DFT results

- WSe2, 2D sheet, at the lattice parameters of WS2: GGA-PBE ionization energy 4.89 eV
- GeSiO4 (Cmmm), -2% uniaxial strain along [001]: rigid-ion Morse (force field) (remark: without LO-TO splitting) top zone-centre optical mode 1011 1/cm